When Y-substituted polar orthorhombic HfO2 with Y on 6.25% of cation sites, having compensating vacancies on 1.56% and uncompensated vacancies on 1.56% of its O sites (zero external stress, random alloy modelled by one Hf30Y2O62 SQS) is calculated with r2SCAN+rVV10, the average Born effective charge of Y is 4.03 e, the average Born effective charge of Hf is 5.12 e and the average Born effective charge of O is -2.61 e. When charge-compensated Y/Ti co-doped polar orthorhombic HfO2 (Pca2_1) with Y on 12.5% and Ti on 6.25% of cation sites and vacancies on 3.12% of O sites (zero external stress, random alloy modelled by one Hf26Y4Ti2O62 SQS) is calculated with r2SCAN+rVV10 (remark: the polar phase is strongly distorted), the average Born effective charge of Y is 4.00 e, the average Born effective charge of Hf is 5.17 e, the average Born effective charge of Ti is 4.82 e and the average Born effective charge of O is -2.58 e. We ran r2SCAN+rVV10 on tetragonal (P42/nmc) Hf0.5Zr0.5O2 with Y on 6.25% of the cation sites and compensating vacancies on 1.56% of the O sites (clamped to the polar phase's (111) plane at -2% biaxial strain, in its own lowest orientation, one quasi-random Hf15Zr15Y2O63 cell) (remark: the tetragonal cell is distorted, and is tetragonal only on average) and found that its average Born effective charge of Y is 3.97 e, its average Born effective charge of Hf is 5.21 e, its average Born effective charge of Zr is 5.36 e and its average Born effective charge of O is -2.64 e. We ran r2SCAN+rVV10 on tetragonal (P42/nmc) HfO2:Y with Y at a cation-site fraction of 6.25% and compensating V_O at an O-site fraction of 1.56% (Hf30Y2O63 SQS supercell, one configuration, matched to the polar phase's (001) plane at +1% biaxial strain, own lowest-energy orientation) (remark: the tetragonal cell is distorted, and is tetragonal only on average) and found that its average Born effective charge of Y is 3.95 e, its average Born effective charge of Hf is 5.15 e and its average Born effective charge of O is -2.58 e. We ran r2SCAN+rVV10 on Y/Ta co-substituted Hf0.5Zr0.5O2 (monoclinic, P21/c) with cation fractions of 6.25% and 6.25%, respectively (zero external stress, random alloy modelled by one Hf14Zr14Y2Ta2O64 SQS) and found that its average Born effective charge of Y is 3.97 e, its average Born effective charge of Hf is 5.19 e, its average Born effective charge of Zr is 5.27 e, its average Born effective charge of Ta is 6.27 e and its average Born effective charge of O is -2.61 e. We ran r2SCAN+rVV10 on Y-doped m-HfO2 (P21/c), 18.8 cat% Y, with 4.69% compensating O vacancies (zero external stress, random alloy modelled by one Hf26Y6O61 SQS) and found that its average Born effective charge of Y is 3.88 e, its average Born effective charge of Hf is 5.03 e and its average Born effective charge of O is -2.52 e. When (Y, Nb)-codoped t-HfO2 (P42/nmc) with dopants on 12.5% and 12.5% of cation sites, respectively (zero external stress, random alloy modelled by one Hf24Y4Nb4O64 SQS) is calculated with r2SCAN+rVV10 (remark: the tetragonal cell is distorted, and is tetragonal only on average), the average Born effective charge of Y is 4.02 e, the average Born effective charge of Hf is 5.30 e, the average Born effective charge of Nb is 5.93 e and the average Born effective charge of O is -2.61 e. When tetragonal (P42/nmc) ZrO2:Y with Y at a cation-site fraction of 6.25% and compensating V_O at an O-site fraction of 1.56% (Zr30Y2O63 SQS supercell, one configuration, matched to the polar phase's (001) plane at -1% biaxial strain, own lowest-energy orientation) is calculated with r2SCAN+rVV10, the average Born effective charge of Y is 4.00 e, the average Born effective charge of Zr is 5.41 e and the average Born effective charge of O is -2.71 e. We ran r2SCAN+rVV10 on P42/nmc-phase ZrO2 whose cation sites are 12.5% Y and whose anion sites are 6.25% F (zero external stress, random alloy modelled by one Zr28Y4O60F4 SQS) (remark: the tetragonal cell is distorted, and is tetragonal only on average) and found that its average Born effective charge of Y is 4.00 e, its average Born effective charge of Zr is 5.36 e, its average Born effective charge of O is -2.66 e and its average Born effective charge of F is -1.57 e. We ran r2SCAN+rVV10 on P42/nmc-phase Hf0.5Zr0.5O2 whose cation sites are 3.12% Y and whose anion sites are 1.56% H (zero external stress, random alloy modelled by one Zr16Hf15YO63H SQS) and found that its average Born effective charge of Y is 3.88 e, its average Born effective charge of Hf is 5.30 e, its average Born effective charge of Zr is 5.40 e, its average Born effective charge of O is -2.68 e and its average Born effective charge of H is -0.95 e. We ran r2SCAN+rVV10 on Y-doped polar orthorhombic Hf0.25Zr0.75O2 (Pca2₁) with Y on 12.5% of cation sites and charge-compensating vacancies on 3.12% of O sites (zero external stress, random alloy modelled by one Zr21Hf7Y4O62 SQS) (remark: a more distorted form of the stress-free polar phase is lower) and found that its average Born effective charge of Y is 3.96 e, its average Born effective charge of Zr is 5.28 e, its average Born effective charge of Hf is 5.18 e and its average Born effective charge of O is -2.63 e. We ran r2SCAN+rVV10 on polar orthorhombic (Pca21) ZrO2 with Y on 6.25% of the cation sites and Nb on 6.25% of the cation sites ((001) film, equibiaxial strain -2%, one SQS realization, cell contents Zr28Y2Nb2O64) and found that its average Born effective charge of Y is 4.05 e, its average Born effective charge of Zr is 5.40 e, its average Born effective charge of Nb is 6.28 e and its average Born effective charge of O is -2.68 e. When charge-compensated Y/Ge co-doped polar orthorhombic Hf0.5Zr0.5O2 (Pca2_1) with Y on 12.5% and Ge on 6.25% of cation sites and vacancies on 3.12% of O sites (zero external stress, random alloy modelled by one Hf13Zr13Y4Ge2O62 SQS) is calculated with r2SCAN+rVV10, the average Born effective charge of Y is 3.99 e, the average Born effective charge of Hf is 5.16 e, the average Born effective charge of Zr is 5.27 e, the average Born effective charge of Ge is 3.92 e and the average Born effective charge of O is -2.57 e. We ran r2SCAN+rVV10 on Hf0.5Zr0.5O2 in the monoclinic P21/c phase with cation-site fractions of 6.25% Y and 6.25% Ga and a compensating O-site vacancy fraction of 3.12% (zero external stress, random alloy modelled by one Hf14Zr14Y2Ga2O62 SQS) and found that its average Born effective charge of Y is 3.92 e, its average Born effective charge of Hf is 5.07 e, its average Born effective charge of Zr is 5.21 e, its average Born effective charge of Ga is 3.49 e and its average Born effective charge of O is -2.56 e. When tetragonal (P42/nmc) ZrO2 with Y on 12.5% of the cation sites and compensating vacancies on 3.12% of the O sites (clamped to the polar phase's (111) plane at +2% biaxial strain, in its own lowest orientation, one quasi-random Zr28Y4O62 cell) is calculated with r2SCAN+rVV10 (remark: the tetragonal cell is distorted, and is tetragonal only on average), the average Born effective charge of Y is 3.96 e, the average Born effective charge of Zr is 5.34 e and the average Born effective charge of O is -2.67 e. When polar orthorhombic (Pca21) Hf0.5Zr0.5O2 with Y on 6.25% of the cation sites and Ta on 6.25% of the cation sites ((001) film, equibiaxial strain 0%, one SQS realization, cell contents Hf14Zr14Y2Ta2O64) is calculated with r2SCAN+rVV10, the average Born effective charge of Y is 4.01 e, the average Born effective charge of Hf is 5.25 e, the average Born effective charge of Zr is 5.34 e, the average Born effective charge of Ta is 6.23 e and the average Born effective charge of O is -2.64 e.